Calculated properties

CuSbYb (P63mc) by PBEsol -> atomic volume 21 Å³/atom
AlLa2Pd6, slab cut parallel to the (10-10) plane, around 10 Å in thickness, indices relative to the ordered structure's axes by LDA -> work function φ 3.6 eV
GeMg2O6Si (Cm) by PBEsol (remark: doubtful: the cell and its end members may not have kept one structure) -> mixing energy relative to MgSiO3 and MgGeO3 in the Cm structure -23.75 meV per atom
Mo3Si4Tb2 (P21/c) by PBEsol -> atomic volume 16 Å³/atom
211 MAX phase AlCNb2, Ag-on-Al substitution, 1 out of 8 by r²SCAN+SOC -> DOS within ~0.4 eV of EF 0.392 states/eV per atom
Ge4Ni3Pd4Ti (P-42m) by r²SCAN -> computed energy band gap 0.0 eV
V2S3 (vanadium(III) sulfide) (R-3c) by TM (remark: doubtful: it includes the strain energy of another functional's geometry) -> heat of formation -1.0 eV/atom
PbSiO3 (lead metasilicate) (Pm-3m) by r²SCAN -> a-axis lattice constant 3.712 Å, density ρ 9.196 g/cm3, average nearest-neighbor distance 2.010 Å, mean Si–neighbor distance (6 nearest neighbors) 1.856 Å; vs expt.: PbSiO3 (alamosite, monoclinic, P2/c): density = 6.49 g/cm³
VW3Cr2B4 (C2) by r²SCAN -> DOS within ~0.4 eV of EF 0.496 states/eV per atom
Bi2NiZr4 (I4/mcm), (101) facet, t_film = 9.2 Å by PBEsol -> surface energy γ 1.5 J/m^2
Ti4MoCo3 (P4/mmm), (110) surface, 6.4 Å film by vdW-DF-C09 -> DOS within ~0.2 eV of EF 0.983 states/eV per atom
CrO4Pd (Cmmm) by r²SCAN -> heat of formation -1.3 eV/atom
Mg14CuAl (P-6m2), neutral Mg vacancy (next to 2 Al and 10 Mg), 48-atom cell by HSE06 -> DOS within ~0.4 eV of EF 0.303 states/eV per atom
Co3Ni2Cu2 (R3m) by r²SCAN -> a-axis lattice constant 2.474 Å, c-axis length 43.08 Å
AuGaSe2 (P42/m), (101) surface, 17.6 Å film by SevenNet-0 (machine-learned potential) -> surface energy γ 0.1 J/m^2
GeSi2SnZr6 (Amm2) by r²SCAN -> mean Sn–neighbor distance (9 nearest neighbors) 2.923 Å